Simulation summary

1. In5SbAs2P2 (C2): r2SCAN+rVV10 formation energy -0.31 eV/atom
2. Lu2RuAl (P4/mmm): r2SCAN formation energy -0.51 eV/atom
3. Ta₃Pt₂B₄ (Immm, #71): r2SCAN formation energy -0.76 eV/atom
4. CrGeTeO₈ (C222₁, #20): r2SCAN+rVV10 formation energy -1.43 eV/atom
5. ZnAl₂GeN₄ (Pmn2₁, #31): HSE06 formation energy -0.89 eV/atom
6. Na₂Ta₅C₆ (R3̄m, #166): r2SCAN formation energy -0.35 eV/atom
7. W28Tc4Si7 (P4mm): r2SCAN formation energy -0.12 eV/atom
8. Ni₈Ag₅ZnIn₁₆ (P3m1, #156): r2SCAN formation energy -0.15 eV/atom
9. NbSCl (Pmmn, #59): vdW-DF3-opt2 formation energy -1.33 eV/atom
10. laitakarite (Bi₄Se₂S): r2SCAN+rVV10 formation energy -0.31 eV/atom
11. KAlAs₄ (Pnma, #62): HSE06 formation energy -0.40 eV/atom
12. LiY2SbO6 (P21/c): r2SCAN formation energy -2.89 eV/atom
13. Ni₇Ga₁₆CrS₃₂ (C2/m, #12): r2SCAN+rVV10 formation energy -0.76 eV/atom
14. CoRu₇ (P6̄m2, #187): r2SCAN formation energy 0.08 eV/atom
15. ZnPdO₃ (R3̄, #148): HSE06 formation energy -0.77 eV/atom
16. Rb₅AgPu₆Cl₃₆ (R3, #146): r2SCAN+U formation energy -1.74 eV/atom
17. ZrTi₃O₈ (C222, #21): r2SCAN formation energy -3.40 eV/atom
18. BaNb₂O₄ (P6₃/mmc, #194): r2SCAN formation energy -2.78 eV/atom
19. Bi3RuNb12O36 (Pm): r2SCAN formation energy -2.54 eV/atom
20. LiTi₂N₃ (Immm, #71): PBEsol formation energy -1.53 eV/atom
21. CaY₁₄HfON₁₅ (P4/mmm, #123): r2SCAN+rVV10 formation energy -2.10 eV/atom
22. TaW (Cmmm): r2SCAN+rVV10 formation energy -0.06 eV/atom
23. Cs₃CuMoSeS₄ (P2₁/m, #11): r2SCAN+rVV10 formation energy -1.04 eV/atom
24. Rh2Au2Zn3 (I4/mmm): r2SCAN formation energy -0.35 eV/atom